Calculated properties

rVV10 run on titanium vanadium tin sulfide TiVSn₂S₈ (space group P3̄m1, trigonal), -3.6% (0001) biaxial strain finished: average DOS within approximately ±0.4 eV of the Fermi level = 0.274 states/eV per atom, near-E_F spin polarization = 51.19 %, maximum local spin moment = 1.063 Bohr magnetons, E(ε) − E(0) = 27.39 meV/atom, average in-plane stress (σ_xx + σ_yy)/2 (tensile > 0) = -6.131 GPa
BEEF-vdW run on chromium hafnium tantalum carbide Cr₃Hf₂Ta₃C₈ (space group P2/m, monoclinic), under uniaxial strain of +4.5% in the [001] direction finished: average DOS within approximately ±0.4 eV of the Fermi level = 0.549 states/eV per atom, near-E_F spin polarization = 22.35 %, maximum local spin moment = 1.882 Bohr magnetons
r2SCAN run on iron palladium boride FePdB₂ (space group Imma, orthorhombic), AFM stacking of FM (100) layers finished: average DOS within approximately ±0.4 eV of the Fermi level = 0.460 states/eV per atom, maximum local spin moment = 1.331 Bohr magnetons
LDA run on Mo-W-Pd-Pt compound Mo₂W₂PdPt₇ (space group Pmm2, orthorhombic), +1.5% (001) biaxial strain finished: average DOS within approximately ±0.4 eV of the Fermi level = 0.587 states/eV per atom